Computed values

## B3NP2 in #44
PET-OMAD-S (machine-learned potential) results
energy of formation: -0.44 eV/atom

## Pd3CuAu2In6 in #148
r²SCAN results
energy of formation: -0.35 eV/atom

## SrLaCuGa in F-43m
MS2 results
energy of formation: -0.19 eV/atom

## PbCl2F in #139
r²SCAN results
energy of formation: -1.39 eV/atom

## Ba2Zn2OSe2F2 in #139
optB88-vdW results
energy of formation: -2.32 eV/atom

## Zn2Si in #166
optB88-vdW results
energy of formation: 0.19 eV/atom

## Lu2SnN in #166
PBEsol results
energy of formation: -1.28 eV/atom

## WPtAl2 in P4/mmm
PBEsol results
energy of formation: -0.42 eV/atom

## HfAg5 in #123
mBEEF results
energy of formation: 0.01 eV/atom

## HfTiNbZn in #99
SevenNet-l3i5 (machine-learned potential) results
energy of formation: -0.08 eV/atom

## ScRuPtSn in #119
rev-vdW-DF2 results
energy of formation: -0.61 eV/atom

## Ti2Ag4Ni2B in #139
r2SCAN+rVV10 results
energy of formation: 0.27 eV/atom